{"formula": "Al(111) (clean surface)", "case": "Cl atom (in Cl3W; bonded to W, and to Al of the surface; one of 3 alike) of the adsorbed product of the step WCl4* → WCl3* + Cl* (earlier: WCl5 dissociates at its bond to Cl), adsorbed at a surface density of 0.91 × 10¹⁴ per cm²", "xc": "PBEsol ΔSCF on r2SCAN+rVV10 geometries", "remark": "not checked against measurements; the product may have lower forms", "ΔBE(Cl 2p3/2) vs. Cl bonded to H in HCl(g) (adsorbate-free surface work function Φ added) [eV]": -4.26}
{"formula": "Cu(111) (clean surface)", "case": "Cl atom (bonded to W, and to 2 Cu of the surface; one of 2 alike) of intact adsorbed WCl5, adsorbed at a surface density of 1.14 × 10¹⁴ per cm²", "xc": "PBEsol ΔSCF on r2SCAN+rVV10 geometries", "remark": "not checked against measurements; may be in another magnetic state", "ΔBE(Cl 2p3/2) vs. Cl bonded to H in HCl(g) (adsorbate-free surface work function Φ added) [eV]": -4.05}
{"formula": "zinc-blende ZnS(110) surface with one H2S for every top-layer Zn, a third of them dissociated into SH and H", "case": "Cl atom (bonded to Mo; one of 2 alike) of intact adsorbed MoO2Cl2, adsorbed at a surface density of 0.82 × 10¹⁴ per cm²", "xc": "HSE06 ΔSCF on r2SCAN+rVV10 geometries", "remark": "not checked against measurements; the surface is metastable, as it has a lower form", "Cl 2p3/2 BE shift (reference: Cl attached to Mo in MoO2Cl2 vapor) [eV]": -3.04}
{"formula": "fluorinated α-Al2O3(1-102) (8.2 nm⁻² terminal F, 8.2 nm⁻² bridging F)", "case": "Cl atom (in Cl3Hf; bonded to Hf; one of 3 alike) of reacted HfCl4 (split into Cl3Hf (on F) and Cl (on Al)), adsorbed at a surface density of 0.82 × 10¹⁴ per cm²", "xc": "HSE06 ΔSCF on r2SCAN+rVV10 geometries", "remark": "not checked against measurements; the surface is metastable, as it has a lower form; other products may be lower", "Cl 2p3/2 BE shift (reference: Cl attached to Hf in HfCl4 vapor) [eV]": 1.37}
{"formula": "clean Si0.5Ge0.5(100)-p(2×2) with buckled dimers", "case": "Cl atom (bonded to Hf; one of 2 alike) of intact adsorbed HfCl4, adsorbed at a surface density of 0.82 × 10¹⁴ per cm²", "xc": "PBEsol ΔSCF on r2SCAN+rVV10 geometries", "remark": "not checked against measurements; one random arrangement of the alloy; less sure, as electrons probably drifted into a level that the hole pulls down", "Cl 2p3/2 BE shift (reference: Cl attached to Hf in HfCl4 vapor) [eV]": -2.41}
{"formula": "W(110)-(2×1)-O (θ = 1/2, 3-fold hollow sites)", "case": "Cl atom (bonded to 3 W of the surface) of reacted HfCl4 (split into Cl3Hf (on O and W) and Cl (on W)), adsorbed at a surface density of 0.88 × 10¹⁴ per cm²", "xc": "r2SCAN ΔSCF on r2SCAN+rVV10 geometries", "remark": "not checked against measurements; other products may be lower", "ΔBE(Cl 2p3/2) vs. Cl bonded to Hf in HfCl4(g) (adsorbate-free surface work function Φ added) [eV]": -1.78, "Cl 2p3/2 BE shift, initial-state part (adsorbate-free surface WF added, reference: Cl bonded to Hf in gas-phase HfCl4) [eV]": 1.13, "Cl 2p3/2 BE shift due to final-state effects, referenced to Cl bound to Hf in HfCl4 vapor (WF of the adsorbate-free surface added to the BE) [eV]": -2.91}
{"formula": "a-HfO2 (6.7 F/nm²)", "case": "Cl atom (bonded to Mo; one of 2 alike) of intact adsorbed MoO2Cl2, adsorbed at a surface density of 0.84 × 10¹⁴ per cm²", "xc": "HSE06 ΔSCF on r2SCAN+rVV10 geometries", "remark": "not checked against measurements; one small patch, and a learned potential made the glass; the surface is metastable, as it has a lower form; at best metastable, as a reacted form is lower; less sure, as electrons probably drifted into a level that the hole pulls down", "Cl 2p3/2 BE shift (reference: Cl attached to Mo in MoO2Cl2 vapor) [eV]": -0.44}
{"formula": "Si(100)-(2×1) with two F atoms per dimer, one at each end", "case": "Cl atom (bonded to Al; Cl-Al 2.07 Å) of intact adsorbed AlCl3, adsorbed at a surface density of 0.85 × 10¹⁴ per cm²", "xc": "r2SCAN ΔSCF on r2SCAN+rVV10 geometries", "remark": "not checked against measurements; at best metastable, as a reacted form is lower", "Cl 2p3/2 BE shift (reference: Cl attached to Al in AlCl3 vapor) [eV]": -1.27, "initial-state contribution to the Cl 2p3/2 core-level shift relative to Cl bonded to Al in gas-phase AlCl3 [eV]": -0.16, "Cl 2p3/2 BE shift due to final-state effects, referenced to Cl bound to Al in AlCl3 vapor [eV]": -1.11}
{"formula": "Ru(0001) with one hcp-bound O atom per four top-layer Ru atoms (2×2 periodicity)", "case": "Cl atom (bonded to Nb, and to 2 Ru of the surface) of intact adsorbed NbCl5, adsorbed at a surface density of 0.99 × 10¹⁴ per cm²", "xc": "RPBE ΔSCF on r2SCAN+rVV10 geometries", "remark": "not checked against measurements", "ΔEB(Cl 2p3/2) + Φ(adsorbate-free surface), relative to the average over 5 Cl bonded to Nb in gaseous NbCl5 [eV]": -1.91}
{"formula": "bare GaN(10-10)", "case": "Cl atom (in AlCl2; bonded to Al, and to Ga of the surface) of reacted AlCl3 (split into AlCl2 (on Ga and N) and Cl (on Ga)), coverage 1.01 per nm²", "xc": "HSE06 ΔSCF on r2SCAN+rVV10 geometries", "remark": "not checked against measurements; other products may be lower", "Cl 2p3/2 BE shift (reference: Cl attached to Al in AlCl3 vapor) [eV]": -1.86}
{"formula": "bare NiSi(010), in the setting Pnma, whose b is the shortest axis", "case": "Cl atom (bonded to P) of intact adsorbed PCl3, coverage 0.89 per nm²", "xc": "r2SCAN ΔSCF on r2SCAN+rVV10 geometries", "remark": "not checked against measurements; the thin slab distorts; the surface is metastable, as it has a lower form; at best metastable, as a reacted form is lower", "ΔBE(Cl 2p3/2) vs. Cl bonded to P in PCl3(g) (adsorbate-free surface work function Φ added) [eV]": -3.01, "Cl 2p3/2 BE shift, initial-state part (adsorbate-free surface WF added, reference: Cl bonded to P in gas-phase PCl3) [eV]": -0.42, "Cl 2p3/2 BE shift due to final-state effects, referenced to Cl bound to P in PCl3 vapor (WF of the adsorbate-free surface added to the BE) [eV]": -2.59}
{"formula": "bare, unpassivated (100) MgO", "case": "Cl atom (in Cl3Si; bonded to Si, and to Mg of the surface; Cl-Si 2.07 Å, Cl-surface Mg 2.68 Å) of the adsorbed product of the step Si2Cl6 → SiCl3* + SiCl3* (SiCl3 = trichlorosilyl), adsorbed at a surface density of 0.71 × 10¹⁴ per cm²", "xc": "HSE06 ΔSCF on r2SCAN+rVV10 geometries", "remark": "not checked against measurements; the product may have lower forms", "Cl 2p3/2 BE shift (reference: Cl attached to Si in Si2Cl6 vapor) [eV]": -1.54}